DFT results

Q: What does PBEsol give for the (110) surface of diamond-cubic Ge in Fd-3m (4.0 Å film, hydrogen-capped)?
A: The surface formation energy with respect to the bulk and H2 molecules is 0.350 J m⁻².